Computed values

crystal & space group & theory & result \\
\hline
AgMnF5 & P-1, no. 2 & r2SCAN+U & theoretical density 4.42 g/cm^3; D(EF) 0.21 per eV per atom \\
Gd2SbO4Cl & I4/mmm, no. 139 & r2SCAN+rVV10 & highest magnetic moment on any atom 6.88 μ_B; magnetization 0.63 T; ferromagnetic stabilization energy relative to the lowest competing magnetic order -2 meV per magnetic atom \\
RbFe2Cl6 & P-6m2, no. 187 & r2SCANh & r2SCANh band gap 1.19 eV; minimum direct gap minus fundamental gap from r2SCANh 0.06 eV \\
Ca2AuAs & R-3m, no. 166 & r2SCAN+rVV10 & mean atomic volume 27 A^3/atom \\